Computed values

At the GGA-PBEsol level, the point defect W_S⁰ in a sheet of WSSe (36-atom cell) shows a thickness between the outermost atoms of 3.582 angstrom, an average outward displacement of the defect's nearest neighbors of 0.009 angstrom and a largest host-atom relaxation distance of 0.094 angstrom.